First-principles data

formula; symmetry; system; method; remark; result
reaction [Au(H2O)2]⁺ + C2H3O2⁻ ⇌ [Au(C2H3O2)(H2O)] + H2O in water; -; ligand, in any protonation state: acetate; ωB97M-V/SMD//B3LYP-D4 with no outer waters; "this method missed its lab check; the method's mean absolute error on like measurements is 8.1 log units"; "log K for binding at 25 °C 9.6; standard Gibbs energy of reaction (Δ_rG°) at 25 °C -54.7 kJ mol⁻¹"
reaction SiI2* → SiI* + I* on Si-terminated ZrSi2(021) (axes c < a < b); -; -; harmonic transition-state theory on optB88-vdW//rev-vdW-DF2; the same calculation in rev-vdW-DF2 missed its lab check on barriers; "decadic logarithm of the forward rate coefficient in s⁻¹ at 200 °C 12.2; decadic logarithm of the forward rate coefficient in s⁻¹ at 300 °C 12.2; decadic logarithm of the forward rate coefficient in s⁻¹ at 400 °C 12.3; log10 of the reverse reaction rate per site in s⁻¹ at unit coverages and 300 °C 3.7; log10 of the reactive uptake coefficient per gas-surface collision at T = 300 °C 0.0"
the gas-phase ion-pair formation e⁻ + Si(O)MeF → Si(O)Me⁺ + F⁻ + e⁻; -; -; ωB97M-V//ωB97X-D3(BJ); not checked against measurements; E_th (thermochemical, 0 K) 11.19 eV
F-covered AlN(10-10) at a coverage of 13.0 F atoms/nm², starting from the clean surface; -; 0.93 nm² cell; r2SCAN+rVV10; "a rebuilt layer, which a real surface needn't reach; from a provisional projection; not fully relaxed"; "baseline mean ICOHP per surviving Al–N back bond, prior to modification, surface Al that goes on to bond 1 added F -5.98 eV; mean ICOHP of remaining aluminum–nitrogen back bonds after the modification at surface Al attached to 1 added F -5.90 eV"
cubic In2O3; -; substitutional Re impurity at the In site (Re_{In}), in its lowest form at each charge; DD-r2SCAN; not checked against measurements; "relaxation volume at charge +2, Fermi level at the top of the valence band -3.0 Å³; trace of the relaxation volume tensor for q = +2, E_F at the CBM 8.4 Å³"
rearranged form of amorphous Al2O3 with OH, after adsorbing 5.4 HF per nm²; -; removal of one surface atom as H2O(g), 1.11 nm² cell; RPBE//r2SCAN+rVV10; "not checked against measurements; a rebuilt layer, which a real surface needn't reach; an upper bound; one patch of a glass that a learned potential made"; minimum removal energy over the sites sampled, any ligands coming from the surface 0.58 eV
wurtzite AlN co-doped with Be (8.33% of cation sites) and Zr (8.33% of cation sites); -; stress-free, one quasi-random Al40Be4Zr4N48 cell; r2SCAN+rVV10; -; longitudinal acoustic velocity along c (open circuit) 9.82 km s⁻¹
amorphous InGaZnO4; -; "Ga atom (bonded to 4 O; 3.49 Å from the defect) at an O vacancy (charge 0; the missing O was bonded to 1 In and 3 Zn; nearest metals In at 1.6 Å, Zn at 1.8 Å, Zn at 2.2 Å, Zn at 2.6 Å and In at 3.2 Å)"; HSE06 on r2SCAN geometries; "such values missed their lab check; a learned potential made the glass"; ⁷¹Ga quadrupole coupling constant (C_Q) 20.1 MHz
clean NiAl(110); -; "surface Ni atom (bonded to 6 Al and 4 Ni, and to I of the adsorbate; 0.1 Å below the adsorbate-free surface's top heavy atom; one of 2 alike) beside reacted HI (split into I (on Al and Ni) and H (on Ni)), coverage 1.08 per nm²"; r2SCAN+rVV10; other products may be lower; "shortest Ni–Al bond 2.40 Å; length of the longest nickel–aluminum bond 2.54 Å; Ni-Ni bond length (min) 2.79 Å; max. Ni-Ni bond distance 2.90 Å; distance from surface Ni to the bonded I atom of the adsorbate 2.66 Å"
In-Ga-Zn oxide (amorphous, 4:1:1 metal atomic ratio); -; "In atom (bonded to 5 O and 1 H; to 5 O without the defect; 2.23 Å from the defect) at an O vacancy holding one H (charge -1; as H on metal; the missing O was bonded to 4 In; nearest metals In at 1.8 Å, In at 2.0 Å, In at 2.6 Å, In at 2.8 Å and In at 3.4 Å)"; HSE06 on r2SCAN geometries; "such values missed their lab check, which had only other elements; a learned potential made the glass; it may ionize in a larger cell; metals trap two of the electrons, and in HSE06 such forms are almost never as stable as charge +1"; ¹¹⁵In quadrupolar coupling constant C_Q -217 MHz
bare C54-TiSi2(001); -; "MoCl5 adsorbed on a full inhibitor layer of acetic acid (bound by AcOH → C2H3O2* + H*; 3.2 per nm²), 1.57 nm² cell"; r2SCAN+rVV10; the slab has a lower form; "shortest Mo–H distance between the molecule and an inhibitor (Mo in the molecule, H in the inhibitor) 1.80 Å; nearest-neighbor distance from the molecule's Cl to surface Ti 2.40 Å; h(Mo) of the precursor above the uppermost heavy atom of the unperturbed layer -1.7 Å; net Bader charge on the adsorbed molecule -1.25 e"
gaseous ReOBr; -; name: bromooxorhenium; B2GP-PLYP-D3(BJ)//ωB97X-D3(BJ); "not checked against measurements; spin-contaminated"; EA_vert 1.75 eV
dried amorphous SiO2 surface with strained, exposed Si and a free OH density of 1.4 nm⁻²; -; "C atom (in C5H9O2; bonded to 3 H and C; one of 3 alike) of reacted tBuCOOH (split into C5H9O2 (on Si) and H (on O)), coverage 0.69 per nm²"; HSE06 ΔSCF on r2SCAN+rVV10 geometries; "not checked against measurements; one small patch, and a learned potential made the glass; the surface is metastable, as it has a lower form; other products may be lower"; core-level C 1s binding-energy shift (relative to C bonded to 3 H and C in gaseous tBuCOOH) 0.03 eV
decomposition of chemisorbed or physisorbed CH2CC to surface-bound CHCC and H on Al/Sc-terminated Al3Sc(111); -; -; harmonic transition-state theory on rev-vdW-DF2; this method missed its lab check on barriers; "decadic logarithm of the forward rate coefficient in s⁻¹ at 200 °C 8.6; decadic logarithm of the forward rate coefficient in s⁻¹ at 300 °C 9.3; decadic logarithm of the forward rate coefficient in s⁻¹ at 400 °C 9.8; log10 of the reverse reaction rate per site in s⁻¹ at unit coverages and 300 °C 5.7"
substitutional Pt impurity at a lattice site 3.1 Å beneath the (100) surface of W; -; -; BEEF-vdW on rescaled rev-vdW-DF2 geometries; the same calculation in rev-vdW-DF2 missed its lab check on pure metals; "reaction energy ΔE for host + Pt(s) → Pt-substituted host + W(s) 1.14 eV; ΔE_seg (this site minus the equivalent site at 4.6 Å depth) 0.28 eV"
In-Ga-Zn oxide (amorphous, 1:1:2 metal atomic ratio); -; "O atom (neighbours Ga at 1.81 Å (which has 3 O), Zn at 1.95 Å (4 O), In at 2.03 Å (5 O); 2.79 Å from the defect) at an O vacancy (charge +1; the missing O was bonded to 2 Ga and 1 Zn; nearest metals Ga at 1.9 Å, Zn at 2.6 Å, Ga at 2.9 Å, Zn at 3.1 Å and Zn at 3.2 Å)"; LAK on r2SCAN geometries; "a learned potential made the glass; this form is never the stable one in HSE06"; "s contribution to the local spin moment in the PAW sphere 0.006 electrons; p-projected spin density integrated over the atomic PAW sphere 0.058 electrons"
gas-phase dissociative ionization e⁻ + SiF3(NEtMe) → SiF2(NEtMe) + F⁺ + 2 e⁻; -; -; B2GP-PLYP-D3(BJ)//ωB97X-D3(BJ); not checked against measurements; E_th (thermochemical, 0 K) 24.29 eV
molybdenite (MoS2); P6_3/mmc; H in an interstitial position paired with a substitutional C impurity at the S site (H_{i}–C_{S}), 2H polytype, at the measured lattice, charge -1, C3v symmetry, local vibrational mode: the 2nd highest of 5, a bend or wag of H across its bond to C, 2-fold degenerate; HSE06; -; wave number within the harmonic approximation 871 cm-1
first intermediate in the aqueous cleavage of the Si-C bond of SiF3-CH2SiH3 (a cluster model of SiC or SiCO) by HF2⁻; -; "3 further explicit waters, etchant at 1 mol/L, associative path; at this point: adduct"; ωB97M-V/SMD//B3LYP-D4; -; "Wiberg index of the scissile Si–C bond to the leaving group 0.76; IAO partial charge of the central Si 1.95 e; IAO partial charge of the leaving carbon atom -1.13 e"
zinc-blende SiGe; F-43m; Pt on Si's site, an ordered alloy, net spin 1 μB at charge -1 and 0 μB at charge -2; HSE06; "the same atoms are lower as another defect; the spin is unsure; such values missed their lab check"; FWHM at 0 K of the luminescence from hole capture by a centre of charge -2 0.11 eV
Zr5NiSb3; P6_3/mcm; r2SCAN structure; HSE06 + Boltzmann transport with a constant mean free path; not checked against measurements; "orbital MR (B ⊥ I, Bλ = 100 T nm, three-axis average) 3.4 %; orbital MR (B ⊥ I, Bλ = 1000 T nm, three-axis average) 96 %; longitudinal orbital MR ratio [ρ(B) − ρ(0)]/ρ(0) at Bℓ = 100 T nm, three-axis mean 1.6 %; longitudinal orbital MR ratio [ρ(B) − ρ(0)]/ρ(0) at Bℓ = 1000 T nm, three-axis mean 22 %"
benzene adsorbed on bare CoSi2(111), ending in a Si-Co-Si trilayer; -; coverage 0.91 per nm², intact; r2SCAN+rVV10; -; "adsorbate net charge from Bader analysis -1.96 e; adsorption-induced work function change -1.32 eV"
C; Fd-3m; in biaxial tension in (110), equal strains in the plane, free along its normal; r²SCAN; -; "average in-plane true stress at 12% biaxial strain 87.5 GPa; average in-plane true stress at 14% biaxial strain 91.7 GPa; average in-plane true stress at 16% biaxial strain 93.1 GPa; average in-plane true stress at 18% biaxial strain 92.1 GPa; average in-plane true stress at 20% biaxial strain 85.3 GPa"
H at the coincidence interface of Rh(111) with Ta-terminated WC-type TaN(0001); -; one solute atom per 1.00 nm², matched at 16:13 surface cells, rotated by 13.9°, TaN strained by 1.5% and 1.5%; RPBE; "not checked against measurements; an idealized interface, with no sites tried inside the TaN"; segregation energy at the most stable site, relative to an interstitial site in bulk Rh (negative = favorable segregation) -0.41 eV